Computed values

Calculations on tetragonal CaLa2Cu2O6 (I4/mmm) with PBE yield an E_form of -2.35 eV per atom.